Simulation summary

Within r2SCAN, MgAs2 (P21/m) is found to have an average Mg-site bond length (10 nearest neighbors) of 3.171 Å.